We ran SevenNet-0 (machine-learned potential) on tetragonal Y5P4S [I4/m, no. 87] and found that its C44 is 33.17 GPa, its Poisson's ratio νH in the Hill approximation is 0.283, its longitudinal wave speed cL in a polycrystal is 5.828 km/s, its vt (polycrystal) is 3.207 km/s and its Debye temperature from elastic wave velocities is 376.5 K.
We ran DFT-PBEsol on a neutral Y-on-Tl antisite (Y_Tl) (site 1 of 2) in rhombohedral YTl2GaI6 [R3, no. 146] (calculated in a cell of 30 atoms) and found that its total magnetization of the cell is 2 μB and its maximum atom-resolved spin moment is 0.397 μB.
When a neutral S monovacancy (V_S) (site 2 of 4) in pseudo-hollandite TlCr5S8 (28-atom supercell, elemental reference states) is calculated with DFT-r2SCAN (remark: not the ground state), the ΔEf is 3.63 eV.
We ran DFT-HSE06 on the (010) surface plane of monoclinic Ba5Bi2O2 [C2/m, no. 12] (5.5 Å slab) and found that its calculated band gap Eg is 0.21 eV.
When the (110) surface plane of orthorhombic CaY2Au2CuIn3 [Amm2, no. 38] (5.4 Å slab) is calculated with DFT-r2SCAN (remark: doubtful), the mean density of states in a window of roughly ±0.2 eV centred on EF is 0.685 states/eV per atom.
When a Ti substitutional on Mn (Ti_Mn) in rhombohedral Ge2MnSe4 [R-3m, no. 166] (1-in-4 replacement) is calculated with DFT-PBEsol, the mean density of states in a window of roughly ±0.4 eV centred on EF is 0.362 states/eV per atom, the spin polarization near EF is 36.61 %, the total magnetization of the cell is 10.65 μB and the maximum atom-resolved spin moment is 3.923 μB.
We ran DFT (LDA) on As substituting for S (site 1 of 3) in Cu2ZnSiS4 [Pmn21] (1 in 16) (remark: doubtful: the moment doesn't fit the electron count, so bands are partly filled on this k-mesh) and found that its calculated largest energy gap near the Fermi level is 0.889 eV and its calculated E_gap (HOMO-LUMO) is 0.000 eV. Measurements on undoped Cu2ZnSiS4 (orthorhombic, wurtzite-derived, Pmn21) find a band gap of 3.04 eV.
When the (001) surface of Ti2TaSi6 [C222] (19.6 Å film) is calculated with HSE03, the mean density of states in a window of roughly ±0.2 eV centred on EF is 0.349 states/eV per atom.
When Gd substituting for Mo in VMoO5 [P4/n] (1 in 4) is calculated with DFT-HSE06 (remark: doubtful: the average over energy may be far from the value at the Fermi level itself, and can even change the other way), the mean density of states in a window of roughly ±0.4 eV centred on EF is 0.090 states/eV per atom.
When NbMoPt2Al4 [Pmm2] is calculated with v2-sregTM, the mean density of states in a window of roughly ±0.4 eV centred on EF is 0.655 states/eV per atom.
When a free-standing 2D crystal of monoclinic TiSn2TaS8 [P2/m, no. 10] (2-layer) is calculated with rVV10 (remark: doubtful: the cells may differ in a second way, such as a distortion that only some of them made, so their differences needn't come from the stated change), the mean density of states in a window of roughly ±0.2 eV centred on EF is 0.188 states/eV per atom.
We ran HSEsol on the (100) surface plane of orthorhombic VCu3O6 [Cmc2_1, no. 36] (7.9 Å slab) (remark: doubtful: it includes the strain energy of another functional's geometry) and found that its surface formation energy is 0.58 J/m^2.
We ran DFT-r2SCAN on monoclinic Co2Ag3Cu3 [C2/m, no. 12] and found that its mean density of states in a window of roughly ±0.4 eV centred on EF is 0.452 states/eV per atom, its spin polarization near EF is -42.18 % and its maximum atom-resolved spin moment is 2.028 μB.
When the (110) surface plane of tetragonal WPd5Cu4 [P4/mmm, no. 123] (5.9 Å slab) is calculated with DFT-r2SCAN, the average nearest-neighbor distance is 2.585 angstrom, the z_max − z_min of the slab's atomic positions is 4.008 angstrom and the separation of the closest pair of atoms is 2.536 angstrom.
When a neutral Mg vacancy in MgGe2I6 [P-1] (36-atom cell, from the pure elements) is calculated with DFT (LDA) (remark: doubtful: it includes the strain energy of another functional's geometry), the ΔEf is 4.50 eV.
We ran DFT-r2SCAN on triclinic TiRhPtPd [P-1, no. 2] and found that its mean density of states in a window of roughly ±0.4 eV centred on EF is 0.619 states/eV per atom, its G_Hill is 114.0 GPa, its E_VRH is 294.6 GPa, its Poisson's ratio νH in the Hill approximation is 0.293, its longitudinal wave speed cL in a polycrystal is 5.489 km/s and its vt (polycrystal) is 2.971 km/s.
We ran DFT-PBEsol on a Ca substitutional on Ta (Ca_Ta) (3-fold site) in epsilon-TaN [P-62m, no. 189] (1-in-18 replacement) and found that its ΔE_sub is 1.86 eV.
When monoclinic Nb6SnWS16 [Pm, no. 6] is calculated with DFT (LDA) (remark: doubtful: the average over energy may be far from the value at the Fermi level itself, and can even change the other way), the mean density of states in a window of roughly ±0.4 eV centred on EF is 0.653 states/eV per atom.
We ran DFT-PBEsol on a Pd substitutional on Ta (Pd_Ta) in A15 Ta3Au (1-in-24 replacement) and found that its mean density of states in a window of roughly ±0.4 eV centred on EF is 0.975 states/eV per atom.
When a neutral In vacancy (next to 4 P) in In8P6AsSb [Amm2] (32-atom cell, from the pure elements) is calculated with PBEsol+D3 (remark: doubtful: it includes the strain energy of another functional's geometry), the ΔEf is 4.24 eV.
We ran MS2 on monoclinic SrVSbO6 [Cm, no. 8] and found that its cell volume per atom is 14.0 Å³/atom.
We ran PBEsol+DMFT on the (001) surface of MnNi5Zn6 [Immm] (5.6 Å film) and found that its long-time d-shell moment in the paramagnet (maximum over sites) is 3.149 μB and its instantaneous d-shell moment (maximum over sites) is 3.333 μB.
When an Ir substitutional on Co (Ir_Co) in cubic La3CoSn [Pm-3m, no. 221] (1-in-8 replacement) is calculated with DFT-PBEsol (remark: doubtful), the ΔE_sub is -0.43 eV.
We ran revPBE0 on a C substitutional on N (C_N) (next to 4 Sc and 2 Y) in monoclinic ordered YSc2.5Al0.5N4 [C2/m, no. 12] (1-in-16 replacement) and found that its calculated largest energy gap near the Fermi level is 1.604 eV, its calculated E_gap (HOMO-LUMO) is 1.604 eV, its total magnetization of the cell is 1 μB and its maximum atom-resolved spin moment is 0.590 μB.
We ran HISS on a neutral Ag monovacancy (V_Ag) (site 2 of 7) in orthorhombic Ag14GaSn [Amm2, no. 38] (calculated in a cell of 32 atoms) and found that its mean density of states in a window of roughly ±0.4 eV centred on EF is 0.249 states/eV per atom.
When an Al substitutional on Pt (Al_Pt) in a sheet of HfSnPtS6 (1-in-4 replacement) is calculated with DFT (LDA) (remark: doubtful: it includes the strain energy of another functional's geometry), the ΔE_sub is -0.74 eV.
We ran DFT-HSE06 on the (110) surface plane of tetragonal Ta5Ru [P4/mmm, no. 123] (6.8 Å slab) and found that its WF is 4.75 eV.
When the (100) surface plane of orthorhombic TiV2WN2 [Imm2, no. 44] (3.9 Å slab) is calculated with DFT-PBEsol, the surface formation energy is 2.07 J/m^2.
We ran optB86b-vdW on the (110) surface plane of orthorhombic YTaN2O [Pmc2_1, no. 26] (9.4 Å slab) and found that its CBM depth below vacuum is 3.52 eV.
When a neutral C interstitial (C_i) in hexagonal ZrAgCu [P-6m2, no. 187] (calculated in a cell of 36 atoms) is calculated with GAM, the mean density of states in a window of roughly ±0.4 eV centred on EF is 0.629 states/eV per atom.
We ran BEEF-vdW on the (001) surface plane of orthorhombic HfMoGe [Pnma, no. 62] (4.1 Å slab) (remark: doubtful: it includes the strain energy of another functional's geometry) and found that its surface formation energy is 2.20 J/m^2.
We ran HSEsol+SOC on the (100) surface plane of tetragonal BaAl2S4 [I422, no. 97] (11.5 Å slab) and found that its E_vac − E_VBM is 6.85 eV.